First-principles data

At the PBEsol, on the structure from r2SCAN+U level, monoclinic strontium hexahydroxocuprate(II) in P21/c shows a clamped-ion dielectric permittivity within GGA-PBEsol of 3.51. At the PBEsol, on the structure from r2SCAN level, trigonal calcium magnesium nitride in P-3m1 shows a clamped-ion dielectric permittivity within GGA-PBEsol of 5.81.